## Pd3S(001) on MgGeO3(110)
r²SCAN+rVV10 with HSE06 band edges results
remark: this method failed a lab check: a barrier's change between two metals on one substrate
n-type Schottky barrier: 0.95 eV
p-type Schottky barrier: 3.64 eV

## ErMg(111) on top of La2SiO5(010)
r²SCAN+rVV10 results
remark: this method failed a lab check: work of separation
work of interfacial separation: 1.63 J/m2